Simulation summary

PBEsol+D3(BJ) gives Bi1 Br3 Cl3 Hg1 Rb1 in #1 (remark: doubtful: it includes the strain energy of another functional's geometry) an energy of mixing ΔE_mix (reference states: RbHgBiBr6 and RbHgBiCl6, both in space group P312) of -0.032 meV/atom.
hybrid DFT (HSE06) gives Bi1 Br1 Cl5 Hg1 Rb1 in #1 (remark: doubtful: it includes the strain energy of another functional's geometry) an energy of mixing ΔE_mix (reference states: RbHgBiBr6 and RbHgBiCl6, both in space group P312) of -3.166 meV/atom.